Calculated properties

LAK on r²SCAN geometries predicts that a Zn atom (with a share of the trapped electrons; neighbours O at 1.92, 1.95 and 2.41 Å; nearest metal Ga at 2.57 Å; 1.67 Å from the defect) at an O vacancy (charge 0; the missing O was bonded to 1 In, 2 Ga and 1 Zn; nearest metals Zn at 1.7 Å, Ga at 1.8 Å, Ga at 1.9 Å, In at 2.5 Å and Zn at 3.7 Å) in amorphous InGaZnO4 of low density (5.24 g/cm³) (remark: such values missed their lab check; a learned potential made the glass) has a QCC C_Q for Zn-67 of 38.2 MHz and a ηQ of 0.22.